DFT results

| crystal | space group | method | result |
|---|---|---|---|
| PdSe2Br6 | P-1, #2 | r2SCAN+rVV10 | Pd 4d electron count per atom (filled states) 8.9; mean energy of the filled palladium 4d states measured from the valence band edge -2.02 eV; Se 4p electron count per atom (filled states) 3.6; Br 4p electron count per atom (filled states) 5.2; mean energy of the filled bromine 4p states measured from the valence band edge -2.23 eV |
| YCoNiSi2 | I-4m2, #119 | DFT (r2SCAN) | Si 3p electron count per atom (filled states) 3.1; centre of gravity of the occupied Si 3p states with respect to the Fermi energy -3.64 eV |
| La2IrPdAg | P4/nmm, #129 | DFT (r2SCAN) | La 5d electron count per atom (filled states) 2.1; centre of gravity of the occupied La 5d states with respect to the Fermi energy -2.41 eV; La 4f electron count per atom (filled states) 0.2; centre of gravity of the occupied La 4f states with respect to the Fermi energy -1.98 eV; Ir 5d electron count per atom (filled states) 8.1; centre of gravity of the occupied Ir 5d states with respect to the Fermi energy -2.22 eV |
| Mn2GeO4 | Pbam | r2SCAN+U | Mn 3d electron count per atom (filled states) 5.2; mean energy of the filled manganese 3d states measured from the valence band edge -3.06 eV; Ge 4s electron count per atom (filled states) 0.6; mean energy of the filled germanium 4s states measured from the valence band edge -9.05 eV; Ge 4p electron count per atom (filled states) 0.9; mean energy of the filled germanium 4p states measured from the valence band edge -6.19 eV |